In$_{2}$PAs (space group No. 160), biaxial ε$_{∥}$ = +2%, (0001) plane / GFN1-xTB (tight binding) (remark: without LO-TO splitting) / highest zone-center phonon 335 cm-1
YAgS$_{2}$ (space group No. 5) / PET-OMAD-S (machine-learned potential) / bulk modulus 70 GPa
AuGaTe$_{2}$ (space group No. 1), biaxial ε$_{∥}$ = +0.5%, (001) plane / PET-OMat-S+D3(BJ) (machine-learned potential) / volume 28.3 Å³/atom
Ga$_{2}$B$_{3}$As$_{3}$Sb$_{2}$ (space group No. 44), 16 GPa / HSE06 hybrid DFT / computed band gap 0.00 eV
BaAu$_{4}$ZnIn (space group No. 119) / GGA-PBEsol / formation energy -0.41 eV/atom
Zr2Nb2AlGa (space group Cmcm) / GGA-PBEsol / density of states within about 0.4 eV of the Fermi level 0.793 states/eV per atom / highest zone-centre vibration of the computed cell 339.0 cm⁻¹
TaCu$_{2}$In (space group No. 225) / HSE06 hybrid DFT / density of states within about 0.2 eV of the Fermi level 0.364 states/eV per atom / mean Fermi velocity 4.813 10⁵ m/s / shear modulus (Hill average) 52.71 GPa / Young's modulus (Hill average) 141.7 GPa / elastic constant C11 191.1 GPa / elastic constant C12 131.5 GPa
Ba$_{2}$Ga$_{3}$Sn (space group No. 25) / HSE06 hybrid DFT / density of states within about 0.2 eV of the Fermi level 0.359 states/eV per atom
CaYAgTe$_{3}$ (space group No. 63) / PET-OMAD-S+D3(BJ) (machine-learned potential) / bulk modulus 47 GPa
CrMoPt$_{8}$ (space group No. 83) / AM05 / density of states within about 0.2 eV of the Fermi level 1.085 states/eV per atom / spin polarisation near the Fermi level 4.44 % / largest spin moment on one atom 1.867 μB
TiTaRe2Mo4 (space group R-3m) / PET-MAD-S 1.6 (machine-learned potential) / formation energy -0.16 eV/atom
TiNbN$_{2}$ (space group No. 25) / GGA-PBEsol / formation energy -1.44 eV/atom